First-principles data

lutetium titanium tantalum oxide LuTiTaO₆ in P2₁/c, monoclinic, (131) slab by r2SCAN => surface energy 1.23 J m-2